According to DD-PBE0 on HSE06 geometries, a F-for-O substitution paired with a F-for-O substitution (F_O–F_O) in monoclinic zirconia (#14) (charge +1, spin 1/2, on the O site with 3 Zr at a mean 2.09 Å and the O site with 3 Zr at a mean 2.09 Å, about C1 symmetry, nucleus: O with 4 Zr at 2.16 to 2.26 Å, 3.91 Å from the atom with the most spin) has a ¹⁷O hyperfine coupling (Axx + Ayy + Azz)/3 of -0.85 MHz, an A_dip(¹⁷O) (A∥ = A_iso + 2A_dip) of -2.67 MHz, a CQ(¹⁷O) of -0.56 MHz and a net unpaired spin inside the atomic Voronoi polyhedron of 0.028 electrons.

At the r2SCAN on HSE06 geometries level, a Sr-for-Hf substitution paired with a W-for-Hf substitution (Sr_Hf–W_Hf) in monoclinic hafnium oxide (#14) (charge -2, spin 1, about C1 symmetry, nucleus: O with 1 W at 1.97 Å, 1 Hf at 2.00 Å and 1 Sr at 2.43 Å, 1.97 Å from the atom with the most spin) (remark: in a test radical the isotropic part was over 25% off the all-electron value) shows a ¹⁷O hyperfine coupling (Axx + Ayy + Azz)/3 of -2.69 MHz and an A_dip(¹⁷O) (A∥ = A_iso + 2A_dip) of -2.56 MHz.

At the DD-PBE0 on HSE06 geometries level, a C-for-O substitution paired with Cu in an interstitial position (C_O–Cuᵢ) in sapphire (alumina) (charge 0, spin 1/2, about C1 symmetry, nucleus: O with 4 Al at 1.92 to 2.07 Å and 1 Cu at 2.05 Å, 2.05 Å from the atom with the most spin) shows a ¹⁷O hyperfine coupling (Axx + Ayy + Azz)/3 of -36.9 MHz, an A_dip(¹⁷O) (A∥ = A_iso + 2A_dip) of -7.33 MHz, a CQ(¹⁷O) of 1.79 MHz and a net unpaired spin inside the atomic Voronoi polyhedron of 0.039 electrons.